Computed values

trigonal InAl2Sb2As [P3m1], pressurized to 6 GPa / PBEsol / hole mass (harmonic mean over directions) 0.162 m_e